## MoReS6 in P4/m, no. 83
SevenNet-l3i5 (machine-learned potential) results
lowest zone-centre optic mode frequency (negative when imaginary): -133.2 cm^-1

## ordered Ba0.5Ca0.5TiO3 in P4/mmm, no. 123, under biaxial strain of +1.5% in the (001) plane
GGA-PBEsol results
a-axis lattice constant: 3.977 Å
cell parameter along the c axis: 7.748 Å
crystal density: 5.003 g/cm³
avg. NN distance rNN: 2.110 Å
shortest Ca–neighbor distance in the first coordination shell: 2.702 Å
first-shell Ca bond distance (max.): 2.812 Å

## ordered PbSe0.5Te0.5 in Pm, no. 6
MS2 results
remark: doubtful
electron band mass: 0.13 mₑ

## HfO8Si2Sn in P2, no. 3, +2% equibiaxial strain in (010), other strain components zero
GGA-PBE results
remark: doubtful
directionally averaged hole effective mass (harmonic mean): 2.873 mₑ
E(ε) − E(0): 9.803 meV/atom

## In3GaAl4O12 in R3
GGA-PBEsol results
directionally averaged hole effective mass (harmonic mean): 2.618 mₑ

## Cs2F9KMn2 in P63/mmc, no. 194
PBE+U results
average volume per atom: 18.8 Å3/atom

## ordered InAs0.5Sb0.5 in R-3m, no. 166, under biaxial strain of +1% in the (10-10) plane
PET-OMAD-S (machine-learned potential) results
E(ε) − E(0): 0.936 meV/atom
half-trace of the in-plane stress tensor (compression negative): 0.619 GPa

## NiPd2PtSi4 in Pm, no. 6
GGA-PBEsol results
density of electronic states g(E) within roughly 0.2 eV on either side of the Fermi level: 0.268 states/eV per atom

## ordered GeS0.6Se1.4 in Cm, no. 8
PBE+D3(BJ) results
theoretical energy band gap: 0.00 eV

## HgMg3S2Se2 in Cmm2
PET-OMat-S (machine-learned potential) results
G_VRH: 16.13 GPa
E_Hill: 43.52 GPa
νH: 0.349
polycrystalline P-wave velocity: 4.182 km s⁻¹
isotropic aggregate VS: 2.014 km s⁻¹
Debye temperature (elastic): 227.9 K

## marcasite-type ruthenium diarsenide in Pnnm, no. 58, [010] axis strained uniaxially by +1.5%
r2SCAN meta-GGA results
lowest zone-centre optic mode frequency (negative when imaginary): 134.1 cm^-1

## Hg6SSe2Te3 in P3m1, no. 156
rSCAN results
remark: doubtful: it includes the strain energy of another functional's geometry
formation energy from the elements: -0.19 eV atom⁻¹

## GaAl2PAs2 in P3m1, +2% biaxial strain in the (0001) plane
GGA-PBEsol results
average volume per atom: 22.6 Å3/atom

## Ca2F6Pb in P-3m1, no. 164
PET-MAD-S 1.6 (machine-learned potential) results
incompressibility: 79 GPa

## SrZrO3 (strontium zirconium trioxide) in P63/mmc, no. 194
GGA-PBEsol results
directionally averaged hole effective mass (harmonic mean): 1.578 mₑ

## Ba2O6PbZr in P4/mmm, no. 123, [001] axis strained uniaxially by -1.5%
GGA-PBEsol results
remark: doubtful
directionally averaged hole effective mass (harmonic mean): 0.603 mₑ